Computed values

Compound, Space group, System, Method, Result
monoclinic Sn₄Pb₂S₃Se₃(110) surface, P2/m, 10.8 Å thick film, r²SCAN, specific surface energy 0.26 J/m^2
monoclinic V₂W₂S₂Te₅Se, Cm, -, r2SCAN+D3(BJ), E_f -0.44 eV/atom